{"formula": "Ca2MnPtO6", "sg": "C2/m", "xc": "r²SCAN+U", "electron effective mass at 14° from the c axis [m₀]": 1.1, "electron effective mass along the b axis [m₀]": 1.2, "electron eff. mass (14° off the (100) normal) [m₀]": 1.6}
{"formula": "CaBiMgO4", "sg": "Imma", "xc": "r²SCAN", "bismuth 6s occupation number per atom": 1.4, "occupied Bi 6s band centre relative to EF [eV]": -9.41, "bismuth 6p occupation number per atom": 1.2, "occupied Bi 6p band centre relative to EF [eV]": -5.26, "oxygen 2p occupation number per atom": 5.2, "occupied O 2p band centre relative to EF [eV]": -3.50}
{"formula": "InGeTaO6", "sg": "P-31c", "xc": "r²SCAN", "theoretical direct band gap with SOC [eV]": 3.74}
{"formula": "Li2AgZnF6", "sg": "P1", "xc": "r²SCAN", "T_MFA [K]": 7.2, "TCW [K]": -4.9, "width of the magnon spectrum [meV]": 4.7, "spin-wave velocity along the fastest direction [km/s]": 3.0, "slowest spin-wave velocity vsw [km/s]": 0.33}
{"formula": "Nb3Au2", "sg": "I4/mmm", "xc": "r²SCAN", "orbital-resolved DOS at EF for Nb 4d (eV⁻¹ per Nb atom)": 0.87, "orbital-resolved DOS at EF for Au 5d (eV⁻¹ per Au atom)": 0.10}
{"formula": "TmZn12", "sg": "I4/mmm", "xc": "r²SCAN", "dNN(Zn–Zn) [Å]": 2.54, "shortest Tm–Zn bond length [Å]": 3.08}
{"formula": "BaPt2Zn4", "sg": "P4_2/mnm", "xc": "r²SCAN", "L*": 81, "CIELAB a*": -3, "CIE 1976 b* coordinate": 6, "C*ab": 7}
{"formula": "Rh2TiGe", "sg": "I4/mmm", "xc": "r²SCAN", "principal component of the electric field gradient at the germanium site [×10²¹ V/m²]": 1.88, "electric field gradient asymmetry η at the germanium nucleus": 0.00, "Ge quadrupolar coupling constant CQ (absolute value) [MHz]": 8.91, "highest pure quadrupole resonance frequency of germanium [MHz]": 1.49}
{"formula": "Zr5Pb3Ge", "sg": "P6_3/mcm", "xc": "r²SCAN", "worst-axis resistivity scaling figure of merit ρ0 × λ [×10⁻¹⁶ Ω m²]": 32.6}
{"formula": "Mn2SiB2", "sg": "Cmmm", "xc": "r²SCAN", "G-modulus [GPa]": 128, "Young's modulus E [GPa]": 309, "Poisson's ratio ν": 0.21, "ρ_calc [g/cm^3]": 5.83, "bulk modulus (K) [GPa]": 163, "universal elastic anisotropy index": 0.51}
{"formula": "NaAuThTe3", "sg": "Cmcm", "xc": "r²SCAN+rVV10", "conduction-band density-of-states effective mass [m₀]": 0.83, "effective density of states in the conduction band at 300 K [cm^-3]": 1.9e+19, "energy of the next conduction band above the lowest one [eV]": 0.00, "effective hole mass [m₀]": 0.58, "mh* (DOS) [m₀]": 1.9, "effective density of states in the valence band at 300 K [cm^-3]": 6.7e+19}
{"formula": "Hf3C2Sb", "sg": "P6_3/mmc", "xc": "r²SCAN", "DOS(EF) (with SOC) [per eV per atom]": 0.34}